## GaAl7N8 in Cm, Ti on Ga's site, an ordered alloy
HSE06 results
nearest-neighbour Ti–N distance, charge state +1: 1.90 Å
titanium displacement from the lattice site in the +1 charge state: 0.04 Å
nearest-neighbour Ti–N distance, charge state 0: 1.96 Å
titanium displacement from the lattice site in the 0 charge state: 0.11 Å
nearest-neighbour Ti–N distance, charge state -1: 2.06 Å
titanium displacement from the lattice site in the -1 charge state: 0.23 Å